DFT results

According to PBE+D3(BJ), ordered W₀.₂₅Mo₀.₇₅SSe in Cm (uniaxial [001] strain of +4.5%) has an a of 25.38 Å, a lattice constant b of 3.189 Å, a cell length c of 5.810 Å, a density ρ of 6.623 g/cc, a mean nearest-neighbor separation of 2.450 Å and a min. W–1NN distance of 2.423 Å.
According to GGA-PBEsol, NaFeO₂ in C2/m has a largest local spin magnetic moment μ_spin of 3.760 μ_B. When NaFeO2 (β, Pna21) is measured, the ordered moment is 4.2 μB (for Fe, 290 K).
According to GGA-PBE, NbNiAl in Amm2 has an a of 8.021 Å, a lattice constant b of 5.044 Å and a cell length c of 8.478 Å.
At the BLYP level, FeCoZnSi in F-43m (at 9 GPa) shows a magnetization M of 0.85 μB per atom.